* Rh2O3(II)-type gallium oxide, (100) face, 3.7 Å thick film: HISS (remark: doubtful: it includes the strain energy of another functional's geometry) surface energy 1.39 J/m²
* CoCuAl₂ (Fm-3m), V_Co[0], 32 atoms/cell: HSE06 density of states N(E) averaged over approximately EF ± 0.4 eV 0.350 states/eV per atom
* NbRu₂Cu (P4/mmm), Ru_Cu[0], relative to the pure elements, supercell of 32 atoms: PET-OMat-S (machine-learned potential) E_f -0.20 eV
* Mg₂Sn₂GeO₈ (C2/m), Ga_Sn, 1 of 4 replaced: PBEsol net spin magnetisation per cell 0.999 μB, largest local magnetic moment (spin contribution) 0.205 μB
* In₂Ga₂BAs₅ (I-4m2), (100) face, 7.9 Å thick film: HISS IP 5.10 eV
* W2ReMo2S6Se4 (Cm): r2SCAN+D3(BJ) formation energy from the elements -0.76 eV atom⁻¹
* WNi₂ (Immm): HISS density of states N(E) averaged over approximately EF ± 0.2 eV 0.367 states/eV per atom, ⟨vF⟩ 6.688 10⁵ m/s
* Mn₂Ag₂AlS₆, (010)-oriented film, ~10 Å thick, indexed on the ordered crystal's axes, outermost S replaced by Se: PBEsol IP 5.38 eV